Formula & System & Functional & Remark & Result \\
\hline
methylated a-SiO$_2$ slab modeling SiOCH, bearing 2.8 Si-CH$_3$ groups and 1.4 OH groups per nm² & 1,2-ethanedithiol adsorbed, 1.45 nm² periodic slab, gas held at 10 Pa & transition-state theory on ωB97M-V//r2SCAN+rVV10 & not checked against measurements; one patch of a glass that a learned potential made; the slab may have a lower form & log10 of the equilibrium fractional coverage by the intact molecule, ignoring reactions (250 °C) -5.2 \\
clean (100) surface of TiN & MoCl5 adsorbed on a full inhibitor layer of 3-hexyne (bound by hexyne → C6H9* + ½ H2; 2.8 per nm²), less one molecule per cell,, 1.78 nm² periodic slab, gas held at 10 Pa & transition-state theory on optB88-vdW//r2SCAN+rVV10 & not checked against measurements; its electronic state is in doubt; with estimated vibrations & log10 of the equilibrium fractional coverage by the intact molecule, ignoring reactions (400 °C) 0.0 \\
non-crystalline Si$_3$N$_4$ with 4.3 surface NH$_2$ and 4.3 surface NH per square nanometer & bis(acetylacetonato)dioxomolybdenum adsorbed on a full inhibitor layer of acetylacetone (enol) (bound by Hacac + NH2* → C5H7O2* + NH3; 3.4 per nm²), less one molecule per cell,, 1.16 nm² periodic slab, gas held at 10 Pa & transition-state theory on r2SCAN+rVV10 & not checked against measurements; crowded by its periodic images; one patch of a glass that a learned potential made; the slab has a lower form; with estimated vibrations & log10 of the equilibrium fractional coverage by the intact molecule, ignoring reactions (250 °C) -4.7 \\
pristine Ru(0001) & benzoic acid adsorbed, 1.01 nm² periodic slab, gas held at 10 Pa & transition-state theory on rev-vdW-DF2//r2SCAN+rVV10 & this method missed its lab check on desorption & log10 of the equilibrium fractional coverage by the intact molecule, ignoring reactions (250 °C) 0.0 \\
amorphous Al$_2$O$_3$ surface bearing 7.2 OH groups per nm² & H2 adsorbed on a full inhibitor layer of acetic acid (bound by AcOH + OH* → C2H3O2* + H2O; 5.4 per nm²), 1.11 nm² periodic slab, gas held at 10 Pa & transition-state theory on HSE06-D3(BJ)//r2SCAN+rVV10 & r2SCAN+rVV10 missed its lab check on layers' densities and losses; one patch of a glass that a learned potential made; the reference surface relaxed to a lower form; the slab has a lower form & log10 of the equilibrium fractional coverage by the intact molecule, ignoring reactions (250 °C) -7.8 \\
bare W(110) & tetraisopropoxohafnium adsorbed on a full inhibitor layer of acetic acid (bound by AcOH → C2H3O2* + ½ H2; 7.4 per nm²), 1.48 nm² cell, gas at 10 Pa & transition-state theory on r2SCAN+rVV10 & not checked against measurements; with estimated vibrations & log10 of the equilibrium fractional coverage by the intact molecule, ignoring reactions (250 °C) -8.2 \\
chlorinated monoclinic HfO$_2$(-111) surface with 2.3 terminal and 6.9 bridging Cl atoms per nm² & (dimethylamino)trimethylsilane adsorbed, 1.31 nm² periodic slab, gas held at 10 Pa & transition-state theory on HSE06-D3(BJ)//r2SCAN+rVV10 & not checked against measurements; includes the strain of a crowded layer & log10 of the equilibrium fractional coverage by the intact molecule, ignoring reactions (250 °C) -7.9 \\
AlN(0001), with NH2 on three in four of the top Al atoms and NH3 on the rest & bis(cyclopentadienyl)dihydridomolybdenum adsorbed, 1.00 nm² cell, gas at 10 Pa & transition-state theory on rev-vdW-DF2//r2SCAN+rVV10 & not checked against measurements; the polar slab has an unscreened field & log10 of the equilibrium fractional coverage by the intact molecule, ignoring reactions (250 °C) -8.0 \\
model Ru native oxide: disordered RuO$_2$ overlayer on Ru(0001), 3.8 OH per nm² & MoCl5 adsorbed, 1.57 nm² periodic slab, gas held at 10 Pa & transition-state theory on r2SCAN+rVV10 & not checked against measurements; includes a change of the surface's moments; includes a rearrangement of the surface; one patch of a glass that a learned potential made & log10 of the equilibrium fractional coverage by the intact molecule, ignoring reactions (250 °C) 0.0 \\
H-passivated Si(110) with a single H bonded to every outermost Si atom & SiH4 adsorbed, 1.25 nm² periodic slab, gas held at 10 Pa & transition-state theory on rev-vdW-DF2//r2SCAN+rVV10 & not checked against measurements & log10 of the equilibrium fractional coverage by the intact molecule, ignoring reactions (250 °C) -8.4 \\
bare Mo(110) & GaCl3 adsorbed on a full inhibitor layer of aniline (bound by aniline → C6H6N* + ½ H2; 2.6 per nm²), less one molecule per cell,, 1.54 nm² cell, gas at 10 Pa & transition-state theory on r2SCAN+rVV10 & not checked against measurements; with estimated vibrations & log10 of the equilibrium fractional coverage by the intact molecule, ignoring reactions (250 °C) 0.0 \\
pristine Pt(111) & bis(cyclopentadienyl)dimethylhafnium adsorbed, 1.07 nm² periodic slab, gas held at 10 Pa & transition-state theory on optB88-vdW//r2SCAN+rVV10 & not checked against measurements; a lower, reacted state exists; its electronic state is in doubt & log10 of the equilibrium fractional coverage by the intact molecule, ignoring reactions (250 °C) -0.6 \\
wurtzite CoO(0001) with 5.7 bridging OH per nm² (a model of cobalt's native oxide) & H2 adsorbed, 1.40 nm² cell, gas at 10 Pa & transition-state theory on optB88-vdW//r2SCAN+rVV10 & not checked against measurements; this method nearly closes the oxide's gap & log10 of the equilibrium fractional coverage by the intact molecule, ignoring reactions (250 °C) -7.9 \\
amorphous TiO$_2$ surface bearing 4.1 OH groups per nm² & tetrakis(tert-butoxo)hafnium adsorbed, 1.46 nm² periodic slab, gas held at 10 Pa & transition-state theory on optB88-vdW//r2SCAN+rVV10 & not checked against measurements; crowded by its periodic images; one patch of a glass that a learned potential made & log10 of the equilibrium fractional coverage by the intact molecule, ignoring reactions (250 °C) 0.0 \\
pristine Cu(111) & (cyclopentadienyl)tris(dimethylamido)hafnium adsorbed on a full inhibitor layer of trichloro(propyl)silane (bound by Si(nPr)Cl3 → SiC3H7Cl2* + Cl*; 2.0 per nm²), 1.48 nm² periodic slab, gas held at 10 Pa & transition-state theory on rev-vdW-DF2//r2SCAN+rVV10 & not checked against measurements; with estimated vibrations & log10 of the equilibrium fractional coverage by the intact molecule, ignoring reactions (250 °C) -8.9 \\
amorphous Ta$_2$O$_5$ surface bearing 4.7 OH groups per nm² & trimethoxy(propyl)silane adsorbed, 1.27 nm² periodic slab, gas held at 10 Pa & transition-state theory on rev-vdW-DF2//r2SCAN+rVV10 & not checked against measurements; one patch of a glass that a learned potential made; the slab has a lower form & log10 of the equilibrium fractional coverage by the intact molecule, ignoring reactions (250 °C) -5.6 \\
hydroxylated monoclinic ZrO2(-111), with 4.5 bridging OH per nm² & MoO2Cl2 adsorbed on a full inhibitor layer of aniline (bound by aniline + OH* → C6H6N* + H2O; 2.3 per nm²), less one molecule per cell,, 1.33 nm² cell, gas at 10 Pa & transition-state theory on HSE06-D3(BJ)//r2SCAN+rVV10 & not checked against measurements; with estimated vibrations & log10 of the equilibrium fractional coverage by the intact molecule, ignoring reactions (400 °C) 0.0 \\
bare C54 TiSi$_2$(001) surface & MoO2Cl2 adsorbed on a full inhibitor layer of aniline (bound by aniline → C6H6N* + H*; 4.5 per nm²), less one molecule per cell,, 1.57 nm² periodic slab, gas held at 10 Pa & transition-state theory on optB88-vdW//r2SCAN+rVV10 & not checked against measurements; the slab has a lower form; with estimated vibrations & log10 of the equilibrium fractional coverage by the intact molecule, ignoring reactions (400 °C) -6.5 \\